formula	case	theory	remark	result
polar orthorhombic (Pca21) Hf0.25Zr0.75O2 with Al on 6.25% of the cation sites and compensating vacancies on 1.56% of the O sites	zero external stress, single Zr23Hf7Al2O63 SQS cell, concerted ferroelectric switching by O migration across the cation layers via Pbcm	r2SCAN meta-GGA	not checked against measurements	ferroelectric switching barrier 146.3 meV per formula unit; energy of the switched state referenced to the as-built state, dopants staying on the same sites 13.3 meV per formula unit; ½ΔP on switching, c-axis component 75.1 μC/cm2
polar orthorhombic (Pca21) ZrO2 with In on 6.25% of the cation sites and compensating vacancies on 1.56% of the O sites	(001) film, in-plane biaxial strain -2%, a single quasi-random Zr30In2O63 configuration, best (lowest) unconstrained path found for reversing P in 32 f.u.	HSE06 on r2SCAN+rVV10 geometries	not checked against measurements	ferroelectric switching barrier 27.3 meV per formula unit
polar orthorhombic (Pca21) Hf0.5Zr0.5O2 with Gd on 12.5% of the cation sites and compensating vacancies on 3.12% of the O sites	(001) film at -2% biaxial strain, one quasi-random Hf14Zr14Gd4O62 cell, lowest unconstrained path found for polarization reversal in 32 formula units	DFT-LDA	not checked against measurements	ferroelectric switching barrier 46.5 meV per formula unit
polar orthorhombic (Pca21) ZrO2 with Zn on 3.12% of the cation sites and compensating vacancies on 1.56% of the O sites	-2% biaxially strained (111) film, disorder represented by a single Zr31ZnO63 SQS, concerted polarization flip, polar and spacer layers exchanging roles	DFT-LDA	not checked against measurements	ferroelectric switching barrier 37.7 meV per formula unit; energy of the switched state referenced to the as-built state, dopants staying on the same sites 29.3 meV per formula unit; ½ΔP on switching, c-axis component 55.1 μC/cm2